DFT results

[r2SCAN+U] ReCrO4F2 [P1, no. 1]: shear modulus G = 58.7 GPa, E = 120 GPa